Calculated properties

As2S3 in P2_1/m by r²SCAN+D3(BJ) (remark: doubtful) -> onset of strong absorption (10 per μm) 1.309 eV, refractive index at 589 nm 4.115, extinction coefficient at 589 nm 2.489; vs experiment: As2S3 (amorphous): refractive index 2.4 (fiber glass)
CsRb2Au3Sb2 in R-3m, in the unit cell of CsK2Au3Sb2 by OFR2 -> onset of strong absorption (10 per μm) 1.802 eV, reflectance at 589 nm 42.43 %, refractive index at 589 nm 4.158, extinction coefficient at 589 nm 1.512, refractive index at 193 nm 1.241, extinction coefficient at 193 nm 1.284
O3-NaScO2 in R-3m, +2.25% shear strain between [0001] and [1-100] by DFT-r2SCAN -> onset of strong absorption (10 per μm) 5.241 eV, reflectance at 589 nm 10.44 %, refractive index at 589 nm 1.955, extinction coefficient at 589 nm 0.000, refractive index at 193 nm 2.090, extinction coefficient at 193 nm 0.609
SnPbMg2Se2Te2 in P3m1, -3% biaxial strain in the (0001) plane by DFT-r2SCAN -> onset of strong absorption (10 per μm) 2.348 eV, reflectance at 589 nm 32.84 %, refractive index at 589 nm 3.682, extinction coefficient at 589 nm 0.081, refractive index at 193 nm 1.729, extinction coefficient at 193 nm 1.684
BiSeBr in P3m1 by DFT (LDA) -> onset of strong absorption (10 per μm) 2.101 eV, reflectance at 589 nm 37.39 %, refractive index at 589 nm 4.090, extinction coefficient at 589 nm 0.471, refractive index at 193 nm 0.707, extinction coefficient at 193 nm 1.384
Lu2NbVO8 in C2, 1.5 GPa by DFT-PBEsol -> onset of strong absorption (10 per μm) 3.119 eV, reflectance at 589 nm 19.98 %, refractive index at 589 nm 2.617, extinction coefficient at 589 nm 0.000, refractive index at 193 nm 2.282, extinction coefficient at 193 nm 1.169
ScBiO4 in Cmmm by DFT-r2SCAN (remark: doubtful: two programs disagree under PBEsol) -> onset of strong absorption (10 per μm) 2.587 eV, extinction coefficient at 193 nm 1.456
VCoNiSi3 in R3m by DFT-HSE06 -> onset of strong absorption (10 per μm) 1.551 eV, reflectance at 589 nm 52.83 %, refractive index at 589 nm 4.765, extinction coefficient at 589 nm 2.678, refractive index at 193 nm 1.998, extinction coefficient at 193 nm 2.632
Cu2ZnSiS4 in Pmn2_1, ε_[001] = +0.75%, uniaxial by DD-r²SCANH -> onset of strong absorption (10 per μm) 4.051 eV, reflectance at 589 nm 19.52 %, refractive index at 589 nm 2.583, extinction coefficient at 589 nm 0.000, refractive index at 193 nm 2.749, extinction coefficient at 193 nm 1.165
ordered In0.8Al0.2P0.8Sb0.2 in Imm2, +1.5% (001) biaxial strain by DFT-r2SCAN -> onset of strong absorption (10 per μm) 2.187 eV, reflectance at 589 nm 33.42 %, refractive index at 589 nm 3.693, refractive index at 193 nm 1.245, extinction coefficient at 193 nm 2.468
Rb2KNb3O9 in P3m1 by mBJ -> onset of strong absorption (10 per μm) 4.286 eV, reflectance at 589 nm 14.19 %, refractive index at 589 nm 2.209, extinction coefficient at 589 nm 0.000, refractive index at 193 nm 1.054, extinction coefficient at 193 nm 0.880
HfOI2 in R3m, at 1.5 GPa by rev-vdW-DF2 -> onset of strong absorption (10 per μm) 2.552 eV, reflectance at 589 nm 29.01 %, refractive index at 589 nm 3.328, extinction coefficient at 589 nm 0.140, refractive index at 193 nm 2.000, extinction coefficient at 193 nm 1.527
LiCa2AgCl6 in R3, at 0.5 GPa by DFT-PBEsol -> onset of strong absorption (10 per μm) 4.985 eV, reflectance at 589 nm 10.11 %, refractive index at 589 nm 1.932, extinction coefficient at 589 nm 0.000, refractive index at 193 nm 2.473, extinction coefficient at 193 nm 0.703
2H-WSe2 in P6_3/mmc, +3.38% shear deformation between [1-100] and [11-20] by DFT (LDA) -> onset of strong absorption (10 per μm) 1.913 eV, reflectance at 589 nm 42.26 %, refractive index at 589 nm 4.590, extinction coefficient at 589 nm 0.740, refractive index at 193 nm 1.815, extinction coefficient at 193 nm 2.380; vs experiment: unstrained WSe2 (P63/mmc): refractive index 4.5 (at 589 nm, only one index listed)
BaAl2HfO6 in R-3 by DFT-PBEsol -> onset of strong absorption (10 per μm) 5.415 eV, reflectance at 589 nm 9.783 %, refractive index at 589 nm 1.910, extinction coefficient at 589 nm 0.000, refractive index at 193 nm 2.175, extinction coefficient at 193 nm 0.743
Sr2SH2 in P-3m1 by DFT-r2SCAN -> onset of strong absorption (10 per μm) 3.617 eV, reflectance at 589 nm 12.45 %, refractive index at 589 nm 2.090, extinction coefficient at 589 nm 0.000, refractive index at 193 nm 2.179, extinction coefficient at 193 nm 1.171